With the study of doping limits (r2SCAN+rVV10, against HSE06's band edges), we obtain for Ca$_4$Te$_3$S [P4/mmm, tetragonal] an n-type pinning energy below the CBM of -0.85 eV, a lowest Fermi level attainable by p-type doping, referenced to the VBM of -0.18 eV and a doping limit (lesser of n-type and p-type) of -0.85 eV.
Calculations on Bi$_2$WO$_6$ (bismuth tungstate) [Aea2, orthorhombic] with the study of doping limits (r2SCAN, against HSE06's band edges) yield an n-type pinning energy below the CBM of -0.06 eV and a lowest Fermi level attainable by p-type doping, referenced to the VBM of 1.29 eV.
With the study of doping limits (r2SCAN+rVV10, against HSE06's band edges), we obtain for Cu$_2$BeSnTe$_4$ [I$\bar{4}$, tetragonal] an n-type pinning energy below the CBM of 0.333 eV and a lowest Fermi level attainable by p-type doping, referenced to the VBM of -0.19 eV.
Calculations on CuCd$_2$GaTe$_4$ [I$\bar{4}$2m, tetragonal] with the study of doping limits (r2SCAN+rVV10, against HSE06's band edges) yield an n-type pinning energy below the CBM of 0.511 eV and a lowest Fermi level attainable by p-type doping, referenced to the VBM of 0.19 eV.
With the study of doping limits (r2SCAN+rVV10, against HSE06's band edges), we obtain for RbSbTe2 [R-3m] an n-type pinning energy below the CBM of 0.36 eV and a lowest Fermi level attainable by p-type doping, referenced to the VBM of 0.28 eV.
Calculations on Cu$_2$CdIn$_2$Se$_5$ [Cm, monoclinic] with the study of doping limits (r2SCAN, against HSE06's band edges) yield an n-type pinning energy below the CBM of -0.24 eV and a lowest Fermi level attainable by p-type doping, referenced to the VBM of 0.07 eV.
With the study of doping limits (r2SCAN, against HSE06's band edges), we obtain for Sm$_2$Hf$_2$O$_7$ [Fd$\bar{3}$m, cubic] an n-type pinning energy below the CBM of 0.61 eV.
Calculations on beta-mercuric chromate with the study of doping limits (r2SCAN, against HSE06's band edges) yield an n-type pinning energy below the CBM of 0.37 eV, a lowest Fermi level attainable by p-type doping, referenced to the VBM of 0.95 eV and a doping limit (lesser of n-type and p-type) of 0.37 eV.
Calculations on Ag5I4Cl [R3m] with the study of doping limits (r2SCAN+rVV10, against HSE06's band edges) yield an n-type pinning energy below the CBM of 1.68 eV and a lowest Fermi level attainable by p-type doping, referenced to the VBM of -0.17 eV.
With the study of doping limits (r2SCAN, against HSE06's band edges), we obtain for Mg$_5$ZnN$_4$ [Pmmn, orthorhombic] an n-type pinning energy below the CBM of -0.06 eV and a lowest Fermi level attainable by p-type doping, referenced to the VBM of 0.95 eV.
Calculations on K$_5$Na$_3$Ta$_3$Nb$_5$O$_{24}$ [P1, triclinic] with the study of doping limits (r2SCAN, against HSE06's band edges) yield an n-type pinning energy below the CBM of -0.39 eV.
Calculations on Cu$_2$CdGeTe$_2$Se$_2$ [Fmm2, orthorhombic] with the study of doping limits (r2SCAN+rVV10, against HSE06's band edges) yield an n-type pinning energy below the CBM of 0.19 eV, a lowest Fermi level attainable by p-type doping, referenced to the VBM of -0.14 eV and a doping limit (lesser of n-type and p-type) of -0.14 eV.
Calculations on ScAlN$_2$ [Pna2$_1$, orthorhombic] with the study of doping limits (r2SCAN, against HSE06's band edges) yield an n-type pinning energy below the CBM of -0.25 eV, a lowest Fermi level attainable by p-type doping, referenced to the VBM of 0.60 eV and a higher of the two doping limits, each measured into the gap from its band edge of 0.60 eV.
With the study of doping limits (r2SCAN+rVV10, against HSE06's band edges), we obtain for AgMg$_2$InS$_4$ [I$\bar{4}$2m, tetragonal] an n-type pinning energy below the CBM of 0.82 eV, a lowest Fermi level attainable by p-type doping, referenced to the VBM of 1.10 eV and a higher of the two doping limits, each measured into the gap from its band edge of 1.10 eV.
Calculations on InAsTe$_3$ [P2$_1$/m, monoclinic] with the study of doping limits (r2SCAN+rVV10, against HSE06's band edges) yield an n-type pinning energy below the CBM of -0.572 eV and a lowest Fermi level attainable by p-type doping, referenced to the VBM of 0.21 eV.
Calculations on RbCu$_2$TaSe$_4$ [Ama2, orthorhombic] with the study of doping limits (r2SCAN+rVV10, against HSE06's band edges) yield an n-type pinning energy below the CBM of 0.77 eV, a lowest Fermi level attainable by p-type doping, referenced to the VBM of -0.34 eV and a doping limit (lesser of n-type and p-type) of -0.34 eV.
With the study of doping limits (r2SCAN, against HSE06's band edges), we obtain for AgGaS$_2$ (silver gallium sulfide) [Pna2$_1$, orthorhombic] an n-type pinning energy below the CBM of 0.63 eV, a lowest Fermi level attainable by p-type doping, referenced to the VBM of -0.04 eV and a doping limit (lesser of n-type and p-type) of -0.04 eV.
Calculations on Zn$_2$InGaO$_5$ [P6$_3$/mmc, hexagonal] with the study of doping limits (r2SCAN, against HSE06's band edges) yield an n-type pinning energy below the CBM of -0.33 eV.
Calculations on MgTiN$_2$ [R$\bar{3}$m, rhombohedral] with the study of doping limits (r2SCAN+rVV10, against HSE06's band edges) yield an n-type pinning energy below the CBM of -0.269 eV and a lowest Fermi level attainable by p-type doping, referenced to the VBM of 0.74 eV.
Calculations on Zn5TeS4 [I-4m2] with the study of doping limits (r2SCAN+rVV10, against HSE06's band edges) yield an n-type pinning energy below the CBM of 0.37 eV and a lowest Fermi level attainable by p-type doping, referenced to the VBM of -0.65 eV.
Calculations on CuGa$_3$As$_2$Te$_2$ [P$\bar{4}$m2, tetragonal] with the study of doping limits (r2SCAN, against HSE06's band edges) yield an n-type pinning energy below the CBM of 0.25 eV, a lowest Fermi level attainable by p-type doping, referenced to the VBM of -0.38 eV and a doping limit (lesser of n-type and p-type) of -0.38 eV.
Calculations on In$_4$Se$_5$S [P1, triclinic] with the study of doping limits (r2SCAN, against HSE06's band edges) yield an n-type pinning energy below the CBM of -0.55 eV.
Calculations on Ba$_2$ThS$_4$ [Pbam, orthorhombic] with the study of doping limits (r2SCAN, against HSE06's band edges) yield an n-type pinning energy below the CBM of -0.19 eV, a lowest Fermi level attainable by p-type doping, referenced to the VBM of 1.01 eV and a higher of the two doping limits, each measured into the gap from its band edge of 1.01 eV.
Calculations on Hg$_2$BeTe$_3$ [Cmc2$_1$, orthorhombic] with the study of doping limits (r2SCAN+rVV10, against HSE06's band edges) yield an n-type pinning energy below the CBM of 0.33 eV and a lowest Fermi level attainable by p-type doping, referenced to the VBM of -0.54 eV.